Simulation summary

| Compound | Symmetry | Theory | Result |
|---|---|---|---|
| CuMnCl6 | C2/m | r2SCAN+U+rVV10 | DOS effective mass m_d* of the conduction band 5.7 m₀; N_C (300 K) 3.4e+20 cm^-3; energy separation to the next conduction band of the same spin 0.17 eV; separation between E_c↑ and E_c↓ 1.87 eV; m_h 3.2 m₀; effective hole mass for density of states calculations 4.3 m₀ |
| LaScNi2 | R-3m | r2SCAN meta-GGA | partial DOS of La 5d states at E_F per eV and La atom 0.98; partial DOS of La 4f states at E_F per eV and La atom 0.090; partial DOS of Sc 3d states at E_F per eV and Sc atom 0.86; partial DOS of Ni 3d states at E_F per eV and Ni atom 0.29 |